First-principles data

LiPdH (P4/mmm, no. 123) / anisotropic Eliashberg theory in r²SCAN / superconducting temperature by anisotropic Eliashberg theory in r2SCAN, with any correction for spin-orbit coupling: 12.2 K
Zr4Nb4Ni (C2/m, no. 12) / anisotropic Eliashberg theory in r²SCAN / superconducting temperature by anisotropic Eliashberg theory in r2SCAN, with any correction for spin-orbit coupling: 13.8 K